Calculated properties

magnesium metavanadate (space group No. 139), temperature: 800 by PET-OMAD corrected by PBEsol -> thermal expansion anisotropy (α_max − α_min along the cell axes) from 300 K to 800 K in MD with a DFT-corrected potential 1.1 10⁻⁶/K
cesium zirconium vanadium oxide (CsZr2V3O12) (space group No. 167), temperature: 800 by PET-OMAD corrected by PBEsol -> thermal expansion anisotropy (α_max − α_min along the cell axes) from 300 K to 800 K in MD with a DFT-corrected potential 10.8 10⁻⁶/K